Calculated properties

## Q³ α-cristobalite SiO2(101) surface (4.9 SiOH nm⁻²), band of the rock of CH3 bonded to O (4 modes per cell) at the reacting site after the step O-H* + SiPh(OMe)3 → O-SiPh(OMe)2* + MeOH, 1.6 nm² supercell
PBEsol results
remark: not checked against measurements; another conformer than in r2SCAN+rVV10; the product may have lower forms
IIR per cell (E ⊥ surface): 40 km/mol